Simulation summary

Compound; Case; Theory; Remark; Result
substitutional N at the O site in a-InGaZnO with In:Ga:Zn = 2:3:1; at an O site with original Ga–O bonds of 1.95 and 2.12 Å and In–O bonds of 2.13 and 2.30 Å; DD-PBE0; "a learned potential made the glass; not checked against measurements, and a related check on crystals missed; a single hole may be bound too weakly; one site in one model"; "(0/+) thermodynamic transition level below the conduction band edge 1.24 eV; (−/0) thermodynamic transition level below the conduction band edge 1.61 eV; (0/+) thermodynamic transition level above the valence band edge 2.28 eV; (−/0) thermodynamic transition level above the valence band edge 1.90 eV"
tetragonal (P42/nmc) ZrO2 with Sc on 6.25% of the cation sites and F on 3.12% of the anion sites; stress-free, one quasi-random Zr30Sc2O62F2 cell; HSE06; not checked against measurements; tr(ε∞)/3 4.64